Computed values

We ran MACE-MPA-0 (machine-learned potential) on Ba2BiPbO6 (space group C2/m) and found that its speed of sound (shear waves, polycrystal) is 2.027 km/s and its Debye temperature Θ_D from the average sound velocity is 264.9 K.
When ordered K0.4Na0.6Cl (space group I4/mmm) is calculated with PBEsol, the computed E_g^dir is 4.815 eV.